Computed values

TaNbCo4Al6 (I4/mmm) (-1% biaxial strain in the (100) plane) was studied in PET-OMAD-S (machine-learned potential), where its mean atomic volume equals 12.8 A^3/atom.

Within HSE06, GaInCu₂SeS₃ (Cm, No. 8) is found to have a computed E_gap of 1.28 eV.

Within r²SCAN, Ga₂MgSi₂ (I4/mmm, No. 139) (in the MgGa₂Al₂ lattice) is found to have a computed E_gap of 0.00 eV.

Within r²SCAN, AlZn₂PdGd (Imm2, No. 44) is found to have an average DOS within approximately ±0.2 eV of the Fermi level of 0.522 states/eV per atom, a spin polarization P close to the Fermi level of 0.62 %, a shear modulus (VRH average) of 25.73 GPa, a Hill-averaged Young's modulus of 70.70 GPa, a maximum local spin moment of 7.146 Bohr magnetons and a Voigt-Reuss-Hill Poisson ratio ν_VRH of 0.374.

Al₂IBr (C2/m, No. 12) (in the Ga₂IBr lattice) was studied in HSE06+D3(BJ), where its computed E_gap equals 0.97 eV.

Within evGW@r2SCAN, GaAuHf (F-43m, No. 216) is found to have a computed smallest direct gap of 1.455 eV.

Fe₂Ca₃O₅ (Immm, No. 71) was studied in rVV10, where its magnetic moment equals 0.56 Bohr magnetons per atom.

Within r²SCAN, GaVF₆ (R-3, No. 148) (remark: without LO-TO splitting) is found to have a highest optical phonon frequency at Γ of 650 cm⁻¹.

Within vdW-DF3-opt1, CdTlIr₄Sr₄Si₂ (I4mm, No. 107) is found to have a mean atomic volume of 23.6 A^3/atom.

K₂N₃Br (P4/mbm, No. 127) was studied in PET-OMat-S (machine-learned potential), where its mean atomic volume equals 22.8 A^3/atom.

NiCo₂Si₃P₆ (C2, No. 5) (-1.2% equibiaxial strain in (010)) was studied in r²SCAN, where its lattice parameter a equals 11.66 Å, its unit-cell edge length b equals 5.049 Å, its c equals 7.219 Å, its ρ equals 3.767 g/cm³, its average nearest-neighbor distance ⟨dNN⟩ equals 2.172 Å and its distance from nickel to the closest atom in its first coordination shell equals 2.173 Å.

potassium metaborate (C2/m, No. 12) was studied in LDA (remark: doubtful: it includes the strain energy of another functional's geometry), where its E_f equals -2.52 eV per atom. Experimentally, KBO2 (R-3c) has a formation enthalpy of -981.6 kJ/mol (298.15 K).